First-principles data

r2SCAN on HSE06 geometries run on ZB gallium arsenide, interstitial C atom, charge +1, spin 1/2, about C2v symmetry, nucleus: As with 1 C at 1.92 Å and 3 Ga at 2.46 to 2.61 Å, 1.92 Å from the atom with the most spin, mean of 2 alike (remark: the isotropic part lacks core polarization; in a test radical the isotropic part was over 25% off the all-electron value) finished: isotropic ⁷⁵As hyperfine coupling a = -15.4 MHz, axial ⁷⁵As hyperfine coupling b (A∥ = a + 2b) = -8.46 MHz